* B8P6SbAs (space group Amm2), -1.2% uniaxial strain along [001]: GFN1-xTB (tight binding) electron band mass 0.49 m0
* Ti₂SSe₃ (space group Cm): HSE06 (remark: doubtful: it includes the strain energy of another functional's geometry) energy relative to the ordered Pmm2 structure -4.780 meV per atom
* ZnGeO3 (space group Cmcm): HSE06 mass density 6.635 g/cm^3, nearest-neighbor distance averaged over all atoms 1.929 angstrom, cell parameter a 2.806 angstrom, unit cell dimension b 9.449 angstrom, cell length c 7.022 angstrom, average of the 8 shortest interatomic distances from the Zn site 2.271 angstrom
* W2CrSe4Te2 (space group P3m1), +0.75% biaxial strain in the (0001) plane: r2SCAN+rVV10 atomic volume 22.7 Å³/atom
* HfZr₂C₂ (space group Immm): PBEsol ΔEf -0.79 eV atom⁻¹
* Ca₂AgPt₃ (space group R3̄m): revTPSS (remark: doubtful: it includes the strain energy of another functional's geometry) ΔEf -0.67 eV atom⁻¹
* Ba4SSe3 (space group R-3m): r2SCAN atomic volume 35.7 Å³/atom
* SrPb₃Zr₂S₄Te₄ (space group Amm2), using the Ba₃SrZr₂S₄Te₄ cell parameters: HSE06 (remark: doubtful: a control may not isolate what it is meant to, or may not be quite as described) calculated min. direct gap 1.229 eV